{"formula": "(110)-oriented intermetallic LiTiFePt surface", "sg": "F4̄3m, cubic", "case": "8.3 Å film", "xc": "DFT-LDA", "WF [eV]": 3.89}